First-principles data

B2GP-PLYP-D3(BJ)//ωB97X-D3(BJ) gives the gas-phase ion-pair formation e⁻ + P(tBu)Cl2 → PCl2⁻ + tBu⁺ + e⁻ (remark: not checked against measurements) a thermochemical reaction threshold ΔE(0 K) of 7.91 eV.
PBE0-D3(BJ)//ωB97X-D3(BJ) gives the gas-phase dissociative electron attachment e⁻ + ZrCp(NH2)2 → ZrCp(NH2) + NH2⁻ (remark: not checked against measurements) a thermochemical reaction threshold ΔE(0 K) of 3.66 eV.
PBE0-D3(BJ)//ωB97X-D3(BJ) gives H atom elimination upon electron attachment to isolated C2H5I yielding CH2ICH2⁻ as fragments held weakly together (parent molecule: iodoethane) (remark: not checked against measurements) a thermochemical reaction threshold ΔE(0 K) of 0.85 eV.
ωB97M-V//ωB97X-D3(BJ) predicts that the gas-phase dissociative electron attachment e⁻ + SnCl3(OiPr) → SnCl3⁻ + OiPr (remark: not checked against measurements) has a thermochemical reaction threshold ΔE(0 K) of -0.94 eV.
B2GP-PLYP-D3(BJ)//ωB97X-D3(BJ) predicts that dissociative electron attachment to gas-phase BHI2 yielding H⁻ and BI2 (remark: not checked against measurements) has a thermochemical reaction threshold ΔE(0 K) of 3.72 eV.
PBE0-D3(BJ)//ωB97X-D3(BJ) gives the gas-phase dissociative ionization e⁻ + AlH3(NHMe2) → AlH2(NHMe2) + H⁺ + 2 e⁻ (remark: not checked against measurements) a thermochemical reaction threshold ΔE(0 K) of 17.17 eV.
B2GP-PLYP-D3(BJ)//ωB97X-D3(BJ) predicts that SiCl2(NCO)⁺ formation from gas-phase SiCl3(NCO) (e⁻ + SiCl3(NCO) → SiCl2(NCO)⁺ + Cl + 2e⁻) (remark: not checked against measurements) has a thermochemical reaction threshold ΔE(0 K) of 12.29 eV.
CCSD(T)//ωB97X-D3(BJ) predicts that the gas-phase dissociative ionization e⁻ + BCl2(AsH3) → BCl(AsH3) + Cl⁺ + 2 e⁻ (remark: not checked against measurements; a ligand is only loosely held, with no true bond) has a thermochemical reaction threshold ΔE(0 K) of 16.56 eV.
ωB97M-V//ωB97X-D3(BJ) gives the gas-phase dissociative electron attachment e⁻ + WCp(CO) → W(CO) + Cp⁻ (remark: not checked against measurements; a ground state's spin is unsure) a thermochemical reaction threshold ΔE(0 K) of 2.94 eV.
ωB97M-V//ωB97X-D3(BJ) predicts that the gas-phase ion-pair formation e⁻ + Si2H3 → SiHSiH⁺ + H⁻ + e⁻ (parent molecule: disilenyl radical) (remark: not checked against measurements) has a thermochemical reaction threshold ΔE(0 K) of 9.29 eV.
B2GP-PLYP-D3(BJ)//ωB97X-D3(BJ) gives the gas-phase dissociative ionization e⁻ + Si(OH)(OtBu) → Si(OtBu)⁺ + OH + 2 e⁻ (remark: not checked against measurements) a thermochemical reaction threshold ΔE(0 K) of 11.05 eV.
r²SCAN-D4//ωB97X-D3(BJ) predicts that the gas-phase dissociative electron attachment e⁻ + SnMeCl → SnCl + CH3⁻ (remark: not checked against measurements) has a thermochemical reaction threshold ΔE(0 K) of 2.31 eV.
ωB97M-V//ωB97X-D3(BJ) predicts that the gas-phase electron-impact dissociative ionization SiHFI + e⁻ → I⁺ + SiHF + 2e⁻ (remark: not checked against measurements) has a thermochemical reaction threshold ΔE(0 K) of 12.02 eV.
PBE0-D3(BJ)//ωB97X-D3(BJ) predicts that the gas-phase electron-impact dissociative ionization SnH2I + e⁻ → I⁺ + SnH2 + 2e⁻ (remark: not checked against measurements) has a thermochemical reaction threshold ΔE(0 K) of 12.22 eV.
PBE0-D3(BJ)//ωB97X-D3(BJ) gives the gas-phase dissociative ionization e⁻ + Ta(vinyl)F4 → Ta(vinyl)F3 + F⁺ + 2 e⁻ (remark: not checked against measurements) a thermochemical reaction threshold ΔE(0 K) of 23.37 eV.
B2GP-PLYP-D3(BJ)//ωB97X-D3(BJ) gives the gas-phase dissociative ionization e⁻ + Ta(OEt)2 → Ta(OEt)⁺ + OEt + 2 e⁻ (remark: not checked against measurements; a ground state's spin is unsure; a structure keeps a stray imaginary mode) a thermochemical reaction threshold ΔE(0 K) of 11.99 eV.
CCSD(T)//ωB97X-D3(BJ) gives the gas-phase ion-pair formation e⁻ + AlH(iBu) → Al(iBu)⁺ + H⁻ + e⁻ (remark: not checked against measurements) a thermochemical reaction threshold ΔE(0 K) of 8.59 eV.
CCSD(T)//ωB97X-D3(BJ) gives dissociative electron attachment to gas-phase AlHCl2 yielding Cl⁻ and AlHCl (remark: not checked against measurements) a thermochemical reaction threshold ΔE(0 K) of 1.54 eV.
r²SCAN-D4//ωB97X-D3(BJ) gives the gas-phase dissociative electron attachment e⁻ + PCl2(NHMe) → PCl2⁻ + NHMe (remark: not checked against measurements) a thermochemical reaction threshold ΔE(0 K) of 1.61 eV.
ωB97M-V//ωB97X-D3(BJ) predicts that the gas-phase dissociative electron attachment e⁻ + PH2(SiH3) → PH(SiH3) + H⁻ (remark: not checked against measurements) has a thermochemical reaction threshold ΔE(0 K) of 2.71 eV.
PBE0-D3(BJ)//ωB97X-D3(BJ) gives the gas-phase dissociative electron attachment e⁻ + S(OH)(OEt) → S(OEt)⁻ + OH (remark: not checked against measurements) a thermochemical reaction threshold ΔE(0 K) of 1.49 eV.
PBE0-D3(BJ)//ωB97X-D3(BJ) gives the gas-phase dissociative ionization e⁻ + Si(NMe2)(OMe)2 → Si(NMe2)(OMe) + OCH3⁺ (rearranged) + 2 e⁻ (remark: not checked against measurements) a thermochemical reaction threshold ΔE(0 K) of 10.06 eV.
ωB97M-V//ωB97X-D3(BJ) gives the gas-phase electron-impact dissociative ionization PtI4 + e⁻ → I⁺ + PtI3 + 2e⁻ (remark: not checked against measurements; includes a large, rough spin-orbit shift) a thermochemical reaction threshold ΔE(0 K) of 11.27 eV.
r²SCAN-D4//ωB97X-D3(BJ) predicts that Al(SiH3)⁺ formation from gas-phase Al(SiH3)Cl (e⁻ + Al(SiH3)Cl → Al(SiH3)⁺ + Cl + 2e⁻) (remark: not checked against measurements) has a thermochemical reaction threshold ΔE(0 K) of 11.36 eV.